Simulation summary

NbMnO3 [R-3c, No. 167], ferromagnetic (0001) planes stacked antiferromagnetically by r²SCAN => density of states within about 0.2 eV of the Fermi level 0.613 states/eV per atom, largest spin moment on one atom 4.453 μB, energy relative to the ferromagnetic start 134.0 meV per Mn atom
Cr2Ta2Ti2C3 [C2/m, No. 12] by r²SCAN => density of states within about 0.2 eV of the Fermi level 0.380 states/eV per atom
TiVS2Se2 [P-6m2] by HSE => density of states within about 0.2 eV of the Fermi level 0.109 states/eV per atom, spin polarisation near the Fermi level 46.29 %, largest spin moment on one atom 1.257 μB
HfCrIr6 [P4/mmm] by r²SCAN => density of states within about 0.2 eV of the Fermi level 0.703 states/eV per atom, spin polarisation near the Fermi level 25.83 %, largest spin moment on one atom 2.255 μB
Ga2Co4Fe3 [P-3m1, No. 164] by HSE => density of states within about 0.2 eV of the Fermi level 0.264 states/eV per atom, spin polarisation near the Fermi level -12.12 %, largest spin moment on one atom 3.288 μB
Fe4NiAl5 [P4/mmm] by rMS-RPBEl => density of states within about 0.2 eV of the Fermi level 0.844 states/eV per atom, spin polarisation near the Fermi level -63.54 %, largest spin moment on one atom 0.723 μB
Sn3S4SeTe [P3m1, No. 156] by r2SCAN-L => density of states within about 0.2 eV of the Fermi level 0.174 states/eV per atom
Al3CuAg [Imm2, No. 44], cell parameters taken from NiCuAl3 by WC => density of states within about 0.2 eV of the Fermi level 0.365 states/eV per atom
BiYLa3Sb3 [Amm2, No. 38] by HSE => density of states within about 0.2 eV of the Fermi level 0.073 states/eV per atom
NiNbAs [P-62m, No. 189] by HISS => density of states within about 0.2 eV of the Fermi level 0.413 states/eV per atom
TiPt [P4/nmm] by MN15-L => density of states within about 0.2 eV of the Fermi level 1.023 states/eV per atom, mean Fermi velocity 3.342 10⁵ m/s
Pt6CaB2 [P6/mmm, No. 191], under 3 GPa by HSE => density of states within about 0.2 eV of the Fermi level 0.239 states/eV per atom
CsCl-type FeSi, ε_biax = +1.5% in the (111) plane by GGA-PBEsol (remark: doubtful: the k-mesh, or the interpolation on it, may be too coarse) => density of states within about 0.2 eV of the Fermi level 0.324 states/eV per atom, mean Fermi velocity 1.570 10⁵ m/s
Sn4GeSi3 [P3m1] by DFT-LDA => density of states within about 0.2 eV of the Fermi level 0.260 states/eV per atom
PtCuO3 [R-3, No. 148] by TPSS => density of states within about 0.2 eV of the Fermi level 0.803 states/eV per atom
Co2TiP2 [I4/mmm, No. 139] by optPBE-vdW => density of states within about 0.2 eV of the Fermi level 0.682 states/eV per atom, spin polarisation near the Fermi level 21.48 %, largest spin moment on one atom 0.437 μB, magnetocrystalline anisotropy (positive for an easy axis) 0.010 meV/atom, magnetocrystalline anisotropy per volume (positive for an easy axis) 0.126 MJ/m³, orbital moment of the most magnetic element 0.015 μB
Sr2AuIn [Amm2] by r2SCAN+SOC => density of states within about 0.2 eV of the Fermi level 0.748 states/eV per atom, mean Fermi velocity 3.995 10⁵ m/s
Ag2BaGeSSe3 [Cm, No. 8] by GGA-PBEsol => density of states within about 0.2 eV of the Fermi level 0.010 states/eV per atom
HfScN [P-6m2, No. 187] by r²SCAN => density of states within about 0.2 eV of the Fermi level 0.358 states/eV per atom
WSe2 [P-3m1, No. 164], under 8 GPa by rev-vdW-DF2 => density of states within about 0.2 eV of the Fermi level 0.358 states/eV per atom, mean Fermi velocity 4.834 10⁵ m/s, enthalpy relative to the P-6m2 structure 143.5 meV/atom
CrMo2Zr2C5 [R3m, No. 160], +2% strain applied along the [0001] axis by GGA-PBEsol => density of states within about 0.2 eV of the Fermi level 0.358 states/eV per atom, spin polarisation near the Fermi level 14.23 %, largest spin moment on one atom 1.667 μB, energy relative to the unstrained cell 4.370 meV/atom, uniaxial stress, positive in tension 6.697 GPa
Ti5Cr [Cmmm], +1.5% shear strain between [001] and [010] by r²SCAN => density of states within about 0.2 eV of the Fermi level 1.119 states/eV per atom, energy relative to the unstrained cell 0.542 meV/atom, shear stress 0.704 GPa
ZnMgCaSi2 [I-4m2, No. 119] by DFT-LDA => density of states within about 0.2 eV of the Fermi level 0.356 states/eV per atom
Ga2Hf6Ge [P4/mmm, No. 123] by GGA-PBEsol => density of states within about 0.2 eV of the Fermi level 1.004 states/eV per atom